First-principles data

compound	space group	theory	result
half-Heusler BiCoZr	-	DFT (r2SCAN)	mean on site force constant (Zr) 170 N/m; mean on site force constant (Co) 148 N/m; mean on site force constant (Bi) 186 N/m
AlAs2Li3Mo2O14	P-1	DFT (r2SCAN)	mean on site force constant (Li) 34 N/m; mean on site force constant (Al) 302 N/m; mean on site force constant (Mo) 781 N/m; mean on site force constant (As) 779 N/m; mean on site force constant (O) 281 N/m
PdGaCrO6	P42nm	DFT (r2SCAN)	mean on site force constant (Pd) 590 N/m; mean on site force constant (Ga) 249 N/m; mean on site force constant (Cr) 347 N/m; mean on site force constant (O) 245 N/m
AgInS4Si	I-4	DFT (r2SCAN)	mean on site force constant (Ag) 47 N/m; mean on site force constant (In) 155 N/m; mean on site force constant (Si) 300 N/m; mean on site force constant (S) 155 N/m
SiS2-type beryllium chloride	-	r2SCAN+rVV10	mean on site force constant (Be) 150 N/m; mean on site force constant (Cl) 110 N/m
CoCu2O3	Pmmn	r2SCAN+U	mean on site force constant (Cu) 222 N/m; mean on site force constant (Co) 151 N/m; mean on site force constant (O) 171 N/m
EuFe2P2	I4/mmm	DFT (r2SCAN)	mean on site force constant (Eu) 70 N/m; mean on site force constant (Fe) 187 N/m; mean on site force constant (P) 158 N/m
Ba2FFeO3	P4/nmm	r2SCAN+U	mean on site force constant (Ba) 118 N/m; mean on site force constant (Fe) 250 N/m; mean on site force constant (O) 137 N/m; mean on site force constant (F) 36 N/m
C8H10Br2MnN4O2	C2/c	r2SCAN+rVV10	mean on site force constant (Mn) 109 N/m; mean on site force constant (C) 823 N/m; mean on site force constant (O) 549 N/m; mean on site force constant (N) 634 N/m; mean on site force constant (H) 248 N/m; mean on site force constant (Br) 45 N/m
Bi2MgPd2Zr	I-42d	DFT (r2SCAN)	mean on site force constant (Mg) 51 N/m; mean on site force constant (Zr) 141 N/m; mean on site force constant (Pd) 118 N/m; mean on site force constant (Bi) 136 N/m
Mg(BF4)2	C2/m	r2SCAN+rVV10	mean on site force constant (Mg) 174 N/m; mean on site force constant (B) 602 N/m; mean on site force constant (F) 238 N/m
orthorhombic barium disilicide	-	DFT (r2SCAN)	mean on site force constant (Ba) 54 N/m; mean on site force constant (Si) 133 N/m